crystal  space group  system  method  remark  result
hexagonal NbWB₄  P-6m2  -  r²SCAN  -  average DOS within approximately ±0.4 eV of the Fermi level 0.236 states/eV per atom
rutile-type iridium(IV) oxide  -  (100) slab, 11.2 Å film  PBEsol  -  workfunction 6.08 eV
orthorhombic hafnium zirconate  Pmmn  (010) slab, 3.6 Å film  PBE  doubtful: it includes the strain energy of another functional's geometry  specific surface energy 0.88 J/m²
anti-CdI2-type ditantalum carbide  -  N_C defect, 1 in 9  r²SCAN  -  ΔE_sub -0.87 eV